FeH(CO)4 → FeH(CO)3 + CO (gas phase) was studied in PBE0-D3(BJ)//ωB97X-D3(BJ) (remark: not checked against measurements), where its bond dissociation energy D_0 equals 1.39 eV.